r²SCAN run on Co3Fe13 (space group P4/mmm, tetragonal) finished: density of states within about 0.4 eV of the Fermi level = 0.551 states/eV per atom, spin polarisation near the Fermi level = -48.62 %, largest spin moment on one atom = 2.836 μB
OFR2 run on B8Co3Fe5 (space group Cm, monoclinic) finished: net magnetic moment = 0.3 μB per atom
MACE-MPA-0 (machine-learned potential) run on CdCu6Mg3Si2 (space group P3m1, trigonal) finished: shear modulus (Hill average) = 50.15 GPa, Young's modulus (Hill average) = 127.9 GPa, highest zone-centre vibration of the computed cell = 352.3 cm⁻¹, energy of mixing from Mg2Cu3Si and Cd2Cu3Si in the P63/mmc structure = -8.615 meV/atom, Poisson's ratio (Hill average) = 0.276, longitudinal speed of sound in a polycrystal = 5.238 km/s
r2SCAN+rVV10 run on Al2Ni3Zn (space group P4/mmm, tetragonal) finished: density of states within about 0.2 eV of the Fermi level = 0.450 states/eV per atom
HSE06+D3(BJ) run on YSnSe2O (space group Cmme), Gd substituting for Y, 1 in 6 (remark: doubtful: it includes the strain energy of another functional's geometry) finished: substitution energy = 0.3 eV
HSE06 run on SnHg3Se4 (space group Pmn21), (110) surface, 11.4 Å film finished: theoretical smallest direct gap = 1.487 eV
PBEsol run on W2TiSiC4 (space group P3m1), B substituting for C (next to 4 W), 1 in 16 finished: substitution energy = 0.5 eV
PBEsol run on GaAlSb2 (space group I-42d), (110) surface, 4.3 Å film finished: electron affinity = 3.8 eV
PBEsol run on Ir5Ru4V4 (101) (space group I4/m, tetragonal), 10.5 Å film finished: surface energy = 3.4 J/m²
PBEsol run on LaMnSiN (space group P4/nmm), Zn substituting for Mn, 1 in 8 finished: density of states within about 0.4 eV of the Fermi level = 0.455 states/eV per atom, spin polarisation near the Fermi level = 16.37 %, net spin moment of the cell = 8.286 μB, largest spin moment on one atom = 1.416 μB
r²SCAN run on Ti5Co7 (space group P-3m1), (10-10) surface, 12.4 Å film (remark: doubtful) finished: surface energy = 2.5 J/m²
HSE06 run on GaLaPd (space group P-6m2, hexagonal), neutral H interstitial defect, 36-atom cell, from the pure elements (remark: doubtful: it includes the strain energy of another functional's geometry) finished: formation energy = -0.3 eV
PET-OMat-S (machine-learned potential) run on inverse perovskite Ca3NTl, neutral Ca-on-Tl antisite defect, 40-atom cell, from the pure elements finished: formation energy = 1.7 eV
r2SCAN+D3(BJ) run on PtSe4V (space group C2/m, monoclinic), isolated sheet, 2 layers finished: ionization potential = 5.4 eV
r²SCAN run on WCo2Ni (space group P4/mmm), neutral Co vacancy, 32-atom cell, from the pure elements finished: formation energy = 1.8 eV
PBEsol run on Ge3InPt4Y2 (space group C222, orthorhombic), substitutional Sn on the Ge site (8-fold site), 1 in 9 finished: lattice constant a = 5.806 Å, lattice constant b = 5.837 Å, lattice constant c = 11.13 Å, mean distance from the doped site to its 8 nearest neighbours = 2.853 Å, change in volume per atom = 1.287 %